DFT results

ωB97M-V//ωB97X-D3(BJ) run on gaseous YO, name: yttrium monoxide finished: Y 5s share of the extra electron's orbital in the relaxed anion = 82 %, share of the extra electron's orbital in the relaxed anion that lies outside the free atoms' occupied shells = 14 %, root-mean-square radius of the extra electron's orbital in the relaxed anion = 2.7 Å
ωB97M-V//ωB97X-D3(BJ) run on gaseous YCl2(SH), name: dichloro(sulfanyl)yttrium finished: Y 5s share of the extra electron's orbital in the relaxed anion = 42 %, Y 4d share of the extra electron's orbital in the relaxed anion = 35 %, share of the extra electron's orbital in the relaxed anion that lies outside the free atoms' occupied shells = 20 %, root-mean-square radius of the extra electron's orbital in the relaxed anion = 2.1 Å